First-principles data

* Ag3F7Ti (R3m), substitutional Bi impurity at the Ti site, substitution level 1/4: PBEsol substitutional energy 6.27 eV
* ordered Hf0.5Zr0.5S3, two-dimensional (2D) nanosheet: LDA (remark: doubtful) CBM depth below vacuum 5.21 eV
* Ag4Pt4ScY3 (Cm): PBEsol enthalpy of formation -0.79 eV atom⁻¹
* InNaP (C2/m), substitutional Pb impurity at the P site, substitution level 1/12: BLYP+D3 calculated highest occupied to lowest unoccupied eigenvalue gap 0.000 eV
* zinc silicate (I-42m): BEEF-vdW bulk elastic modulus 100 GPa
* WMo7 (R-3m), Nb substituting for Mo (site 1 of 3), 1 in 28: r2SCAN+rVV10 DOS within ~0.4 eV of EF 0.568 states/eV per atom
* Pb8SSe6Sn2Te3 (Pm): HSE06 calculated electronic band gap 0.42 eV
* Hf3Se6SnTe2 (Cm): OFR2 DOS within ~0.4 eV of EF 0.191 states/eV per atom
* arsenopyrite-type iridium pernitride, substitutional P impurity at the N site (site 1 of 2), substitution level 1/32: r2SCAN+D3(BJ) (remark: doubtful: the cell isn't fully relaxed) substitutional energy -0.42 eV
* Cd2SSe (Pmmn), (100) surface, 5.8 Å film: rMS-RPBEl DOS within ~0.2 eV of EF 0.250 states/eV per atom
* GeHgK2Se4 (I-42m): HSE06 V/N 28.6 A^3/atom
* Pt2PdIn4 (R-3m): r2SCAN+rVV10 enthalpy of formation -0.51 eV atom⁻¹